Calculated properties

| crystal | space group | system | theory | result |
|---|---|---|---|---|
| c-Si | - | F–Zn complex (F(i)–Zn(Si)) | DFT-HSE06 | net spin moment (charge +1) 2 μB; net spin moment (charge 0) 1 μB; net spin moment (charge -1) 0 μB |
| α-Al2O3 | R-3c | H–vacancy complex (H(i)–V(O)) | DFT-HSE06 | net spin moment (charge +3) 0 μB; net spin moment (charge -1) 0 μB; net spin moment (charge -3) 0 μB |